DFT results

At the LAK on r²SCAN geometries level, an O atom (bonded to 1 In and 2 Ga; 2.29 Å from the defect) at an O vacancy (charge +2; the missing O was bonded to 2 In and 1 Ga; nearest metals Ga at 2.1 Å, In at 2.4 Å, In at 2.8 Å, Ga at 3.5 Å and In at 3.8 Å) in non-crystalline InGaZnO₄ formed by cooling at 270 kelvin per picosecond (remark: such values missed their lab check; a learned potential made the glass; includes a lasting rearrangement of the glass) shows a C_Q (e²qQ/h) of ¹⁷O of 5.79 MHz.